At the r²SCAN+rVV10 level, RbGeClF2 [P21/m] shows a Cl 3p orbital occupancy per atom of 5.5, a normalized first moment of the occupied Cl 3p projected density of states about the VBM of -2.33 eV, a F 2p orbital occupancy per atom of 5.6 and a normalized first moment of the occupied F 2p projected density of states about the VBM of -4.16 eV.
According to r²SCAN+U, CuCrAsO6 [P4_2nm] has an As 4p orbital occupancy per atom of 1.1, a normalized first moment of the occupied As 4p projected density of states about the VBM of -6.41 eV, an O 2p orbital occupancy per atom of 4.9 and a normalized first moment of the occupied O 2p projected density of states about the VBM of -3.58 eV.
At the DFT-r2SCAN level, Y2Ga2Ge [C2/m] shows a Ge 4s orbital occupancy per atom of 1.2, a centre of gravity of the occupied Ge 4s states with respect to the Fermi energy of -9.34 eV, a Ge 4p orbital occupancy per atom of 2.9 and a centre of gravity of the occupied Ge 4p states with respect to the Fermi energy of -3.34 eV.
At the DFT-r2SCAN level, Y5In3 [I4/mcm] shows an Y 4d orbital occupancy per atom of 1.9, a centre of gravity of the occupied Y 4d states with respect to the Fermi energy of -1.38 eV, an In 5s orbital occupancy per atom of 1.2, a centre of gravity of the occupied In 5s states with respect to the Fermi energy of -5.54 eV, an In 5p orbital occupancy per atom of 2.6 and a centre of gravity of the occupied In 5p states with respect to the Fermi energy of -1.49 eV.